{"compound": "AsP", "space_group": "No. 11", "system": "germanium substituting for arsenic, sublattice concentration 1/16", "method": "rVV10", "lattice constant a [Å]": 4.395, "length of lattice vector b [Å]": 3.498, "lattice parameter c [Å]": 6.102, "avg. dopant–NN distance (3 neighbors) [Å]": 2.529, "change in cell volume per atom [%]": -0.701}
{"compound": "Ti5Hf3Si8", "space_group": "No. 6", "system": "germanium substituting for silicon (site 4 of 8), sublattice concentration 1/16", "method": "r2SCAN meta-GGA", "lattice constant a [Å]": 6.670, "length of lattice vector b [Å]": 3.692, "lattice parameter c [Å]": 10.18, "avg. dopant–NN distance (9 neighbors) [Å]": 2.646, "change in cell volume per atom [%]": 0.470}
{"compound": "Ru4TaTi3", "space_group": "No. 123", "method": "r2SCAN meta-GGA", "lattice constant a [Å]": 3.089, "lattice parameter c [Å]": 12.36}
{"compound": "Al2Rh2FeMnTi2", "space_group": "No. 115", "method": "r2SCAN meta-GGA", "lattice constant a [Å]": 4.222, "lattice parameter c [Å]": 5.930}
{"compound": "SnGeS2Se2", "space_group": "No. 156", "method": "r2SCAN+D3(BJ)", "lattice constant a [Å]": 3.626, "lattice parameter c [Å]": 12.09}
{"compound": "RuAgF6", "space_group": "P-31c", "system": "Co substituting for Ru, 1 in 6", "method": "r2SCAN meta-GGA", "lattice constant a [Å]": 5.144, "lattice parameter c [Å]": 9.891, "avg. dopant–NN distance (6 neighbors) [Å]": 1.792, "change in cell volume per atom [%]": -3.579}
{"compound": "InCaLiF6", "space_group": "No. 143", "method": "HSE06 hybrid DFT", "lattice constant a [Å]": 5.691, "lattice parameter c [Å]": 3.556, "density [g cm⁻³]": 4.592, "average distance from each atom to its closest neighbor [Å]": 2.168, "mean separation ⟨d⟩ between lithium and its 6 closest neighbors [Å]": 2.155}
{"compound": "Cu3Sr5", "space_group": "No. 69", "method": "r2SCAN meta-GGA", "lattice constant a [Å]": 11.51, "length of lattice vector b [Å]": 11.52, "lattice parameter c [Å]": 15.93}
{"compound": "B2 AlNi", "system": "chromium substituting for nickel, Cr doping level: 25%", "method": "DFT (PBEsol)", "lattice constant a [Å]": 2.883, "avg. dopant–NN distance (8 neighbors) [Å]": 2.497, "change in cell volume per atom [%]": 2.115}
{"compound": "LaIrAl2", "space_group": "R3m", "method": "r2SCAN meta-GGA", "lattice constant a [Å]": 4.366, "lattice parameter c [Å]": 16.01, "density [g cm⁻³]": 7.260, "average distance from each atom to its closest neighbor [Å]": 2.655, "smallest interatomic separation [Å]": 2.529}
{"compound": "YScAg4", "space_group": "P4/mmm", "system": "Zr substituting for Y, 1 in 4", "method": "r2SCAN meta-GGA", "lattice constant a [Å]": 3.607, "lattice parameter c [Å]": 9.036, "avg. dopant–NN distance (10 neighbors) [Å]": 2.975, "change in cell volume per atom [%]": -1.503}
{"compound": "Ga2Ti6P", "space_group": "No. 189", "system": "indium substituting for gallium, sublattice concentration 1/6", "method": "r2SCAN meta-GGA", "lattice constant a [Å]": 6.993, "lattice parameter c [Å]": 3.434, "avg. dopant–NN distance (9 neighbors) [Å]": 2.791, "change in cell volume per atom [%]": 1.758}
{"compound": "Ta2Si", "space_group": "No. 140", "system": "gallium substituting for tantalum, sublattice concentration 1/16", "method": "r2SCAN meta-GGA", "lattice constant a [Å]": 6.182, "lattice parameter c [Å]": 5.009, "avg. dopant–NN distance (15 neighbors) [Å]": 3.015, "change in cell volume per atom [%]": -0.363}
{"compound": "Cd3SbBr3", "space_group": "Pm", "system": "Li substituting for Cd (site 1 of 3), 1 in 12", "method": "r2SCAN meta-GGA", "lattice constant a [Å]": 7.594, "length of lattice vector b [Å]": 4.389, "lattice parameter c [Å]": 7.849, "avg. dopant–NN distance (4 neighbors) [Å]": 2.647, "change in cell volume per atom [%]": -0.793}
{"compound": "Cu2LaMg6", "space_group": "No. 123", "system": "manganese substituting for copper, Mn doping level: 12.5%", "method": "r2SCAN meta-GGA", "lattice constant a [Å]": 4.351, "lattice parameter c [Å]": 10.46, "avg. dopant–NN distance (5 neighbors) [Å]": 2.773, "change in cell volume per atom [%]": 0.986}
{"compound": "Mo2Ta3", "space_group": "No. 166", "system": "titanium substituting for tantalum (next to 7 Mo and 7 Ta), sublattice concentration 1/21", "method": "r2SCAN meta-GGA", "lattice constant a [Å]": 4.529, "lattice parameter c [Å]": 14.26, "avg. dopant–NN distance (14 neighbors) [Å]": 2.984, "change in cell volume per atom [%]": -0.224}
{"compound": "Sn3GeSi6", "space_group": "No. 8", "system": "lead substituting for tin (site 1 of 3), sublattice concentration 1/9", "method": "r2SCAN meta-GGA", "lattice constant a [Å]": 13.63, "length of lattice vector b [Å]": 4.092, "lattice parameter c [Å]": 10.07, "avg. dopant–NN distance (4 neighbors) [Å]": 2.666, "change in cell volume per atom [%]": 0.536}
{"compound": "NiAs-type MgTe", "space_group": "No. 194", "method": "HSE06 hybrid DFT", "lattice constant a [Å]": 4.199, "lattice parameter c [Å]": 6.835}
{"compound": "Hg3BeS4", "space_group": "No. 1", "system": "indium substituting for mercury (site 3 of 3), sublattice concentration 1/12", "method": "r2SCAN meta-GGA", "lattice constant a [Å]": 3.947, "length of lattice vector b [Å]": 6.954, "lattice parameter c [Å]": 6.997, "avg. dopant–NN distance (4 neighbors) [Å]": 2.479, "change in cell volume per atom [%]": 0.936}
{"compound": "AlScGe", "space_group": "No. 129", "method": "r2SCAN meta-GGA", "lattice constant a [Å]": 3.874, "lattice parameter c [Å]": 7.166}
{"compound": "GaIn3As4", "space_group": "No. 160", "method": "r2SCAN meta-GGA", "lattice constant a [Å]": 4.244, "lattice parameter c [Å]": 83.30}
{"compound": "Ga4NPAs2", "space_group": "No. 25", "method": "r2SCAN meta-GGA", "lattice constant a [Å]": 3.770, "length of lattice vector b [Å]": 7.585, "lattice parameter c [Å]": 5.272}
{"compound": "NaPSe3", "space_group": "No. 2", "method": "DFT (PBEsol)", "lattice constant a [Å]": 6.628, "length of lattice vector b [Å]": 6.711, "lattice parameter c [Å]": 7.206, "density [g cm⁻³]": 3.837, "average distance from each atom to its closest neighbor [Å]": 2.354, "smallest interatomic separation [Å]": 2.157}
{"compound": "Pt4TaY2Ge3", "space_group": "No. 21", "method": "r2SCAN meta-GGA", "lattice constant a [Å]": 5.838, "length of lattice vector b [Å]": 5.907, "lattice parameter c [Å]": 10.85}